## PdTa<sub>4</sub>S<sub>8</sub> (space group P6<sub>3</sub>/mmc)
r²SCAN results
total DOS at the Fermi energy calculated with SOC: 0.47 per eV per atom

## La2Au6Ge3 (space group P-62m)
r²SCAN results
total DOS at the Fermi energy calculated with SOC: 0.43 per eV per atom

## HfCoRuAl (space group F-43m)
r²SCAN results
total DOS at the Fermi energy calculated with SOC: 0.02 per eV per atom
atomisation energy per atom including spin-orbit effects: 5.77 eV/atom

## TaVNi<sub>14</sub> (space group P4/mmm)
r²SCAN results
total DOS at the Fermi energy calculated with SOC: 0.86 per eV per atom
atomisation energy per atom including spin-orbit effects: 4.86 eV/atom

## Ba<sub>2</sub>CuHfSe<sub>5</sub> (space group Cmc2<sub>1</sub>)
r²SCAN+rVV10 results
total DOS at the Fermi energy calculated with SOC: 0.40 per eV per atom

## W2MoAl4Ge2 (space group C2)
r²SCAN results
total DOS at the Fermi energy calculated with SOC: 0.30 per eV per atom

## Ca<sub>3</sub>Ir<sub>4</sub>Ga<sub>4</sub> (space group I-43m)
r²SCAN results
total DOS at the Fermi energy calculated with SOC: 0.43 per eV per atom

## Ni<sub>2</sub>PdPt<sub>6</sub> (space group C2/m)
r²SCAN results
total DOS at the Fermi energy calculated with SOC: 0.79 per eV per atom